Q: What does r²SCAN give for CaAu$_{2}$ZnGa$_{2}$ (P-3m1) (remark: metallic, and in good metals electrons carry most of the heat)?
A: The bulk-to-shear modulus ratio is 3.26, the P-wave velocity V$_{P}$ is 3.47 km s⁻¹, the shear-wave speed c$_{s}$ is 1.62 km s⁻¹, the Debye-averaged speed of sound is 1.82 km s⁻¹, the T$_{Debye}$ is 202 K and the minimum lattice thermal conductivity is 0.52 W/(m·K).

Task: estimate the r²SCAN result for Sr$_{2}$H$_{3}$I (P-3m1).
Answer: bulk-to-shear modulus ratio 1.57, P-wave velocity V$_{P}$ 3.89 km s⁻¹, shear-wave speed c$_{s}$ 2.28 km s⁻¹, Debye-averaged speed of sound 2.53 km s⁻¹, T$_{Debye}$ 278 K and minimum lattice thermal conductivity 0.64 W/(m·K)

Task: estimate the r²SCAN result for Ni$_{4}$Au$_{3}$ (I4/mmm) (remark: metallic, and in good metals electrons carry most of the heat).
Answer: bulk-to-shear modulus ratio 4.59, P-wave velocity V$_{P}$ 3.96 km s⁻¹, shear-wave speed c$_{s}$ 1.63 km s⁻¹, Debye-averaged speed of sound 1.84 km s⁻¹, T$_{Debye}$ 230 K and minimum lattice thermal conductivity 0.70 W/(m·K)

Task: estimate the r²SCAN result for rutile tantalum dioxide (P4$_{2}$/mnm) (remark: metallic, and in good metals electrons carry most of the heat).
Answer: bulk-to-shear modulus ratio 2.40, P-wave velocity V$_{P}$ 6.51 km s⁻¹, shear-wave speed c$_{s}$ 3.37 km s⁻¹, Debye-averaged speed of sound 3.77 km s⁻¹, T$_{Debye}$ 495 K and minimum lattice thermal conductivity 1.4 W/(m·K)